compound; case; theory; remark; isotropic part of the ²⁵Mg hyperfine tensor [MHz]; anisotropic ²⁵Mg hyperfine coupling constant b (A∥ = a + 2b) [MHz]
MgO; complex of Ti on the Mg site and the O vacancy, charge +1, spin 1/2, about C2v symmetry, nucleus: Mg with 5 O at 2.06 to 2.14 Å, 3.0 Å from the atom with the most spin, mean of 2 alike; HSE06; the isotropic part lacks core polarization; 1.65; -0.21